DFT results

| Formula | Space group | Theory | Remark | Bulk modulus [GPa] | measured |
|---|---|---|---|---|---|
| MnIr5Al4 intermetallic | P4/mmm | MACE-MPA-0 (machine-learned potential) | - | 258 | - |
| ScTlSe2 | R-3m | DFT-PBEsol | - | 50 | - |
| iron cobalt indium nitride (FeCo2InN) | P4/mmm | DFT-PBEsol | - | 201 | - |
| Ga3B3As4Sb2 | P3m1 | PET-OMAD-S (machine-learned potential) | - | 83 | - |
| strontium cadmium arsenide (Sr2Cd2As3) | C2/m | SevenNet-l3i5 (machine-learned potential) | - | 42 | - |
| ScIr2Co intermetallic | P4/mmm | SevenNet-l3i5 (machine-learned potential) | - | 213 | - |
| Pd3Au2Al intermetallic | Cmmm | PET-OMat-S (machine-learned potential) | - | 146 | - |
| nickel gallium vanadium selenide (Ni3GaVSe8) | R3m | PET-OMat-S (machine-learned potential) | - | 51 | - |
| manganese aluminum silicide (MnAl6Si2) | P-62m | hybrid DFT (HSE06) | - | 107 | - |
| Ti2TaAl intermetallic | P4/mmm | DFT (r2SCAN) | - | 132 | - |
| GaTa4GeC2 | P-6m2 | MACE-MPA-0 (machine-learned potential) | - | 211 | - |
| Ir2Co3Rh intermetallic | Pmm2 | MACE-MPA-0 (machine-learned potential) | - | 258 | - |
| ordered Zr0.2Ti0.8Se2 | P-3m1 | r2SCAN+D3(BJ) | - | 36 | - |
| Pd3Mg7 intermetallic | Im-3m | PET-OMat-S (machine-learned potential) | - | 58 | - |
| ZrPt5Cu2 intermetallic | I4/mmm | hybrid DFT (HSE06) | - | 213 | - |
| W2Ru7Ir intermetallic | P3m1 | SevenNet-0 (machine-learned potential) | - | 293 | - |
| CuNi5Al2 intermetallic | I4/mmm | PET-OMat-S (machine-learned potential) | - | 178 | - |
| vanadium chromium manganese germanide (VCrMnGe) | F-43m | DFT-PBEsol | doubtful | 222 | - |
| Mn8Sn intermetallic | I4/mmm | DFT (r2SCAN) | - | 247 | - |
| NbV2Ge | Ama2 | PET-MAD-S 1.6 (machine-learned potential) | - | 152 | - |
| Heusler Fe2TiGe | - | SG4 | - | 234 | - |
| rubidium zinc cobalt hydride (RbZnCoH6) | P312 | SevenNet-0+D3(BJ) (machine-learned potential) | doubtful: it relaxed to a cell whose proportions differ from the given one's by over 8% | 46 | - |
| Al2NP | R3m | rev-vdW-DF2 | - | 112 | - |
| CuAlS2 | P42/m | DFT-PBEsol | - | 14 | CuAlS2 (chalcopyrite, I-42d): bulk modulus = 99 GPa |